First-principles data

DFT (r2SCAN) gives F-43m BP with [O_P] = 2.7×10²¹ cm⁻³ (6.25% of P sites) (periodic array of neutral dopants, at the undoped r2SCAN lattice, site symmetry 3m, no spin-orbit coupling) (remark: not checked against measurements) a shift of the valence band edge on doping (aligned at the host's cores) of -0.159 eV, a spectral weight kept by the valence band edge of 73 %, a share of the valence band edge on O of 2.7 %, a spin splitting of the valence band edge (minority minus majority) of -0.067 eV, a shift of the conduction band edge on doping (aligned at the host's cores) of 0.058 eV and a spectral weight kept by the conduction band edge of 59 %.
TASK on r2SCAN geometries predicts that S-doped SiGe (F-43m, 7.3×10²⁰ cm⁻³, 3.12% of Ge sites substituted) (ordered alloy, periodic array of neutral dopants, at the undoped r2SCAN lattice, site symmetry -43m, no spin-orbit coupling) (remark: not checked against measurements; another form is close in energy, and other methods may prefer it; its carriers are neither clearly free nor bound) has a shift of the valence band edge on doping (aligned at the host's cores) of -0.109 eV, a spectral weight kept by the valence band edge of 96 % and a share of the valence band edge on S of 1.5 %.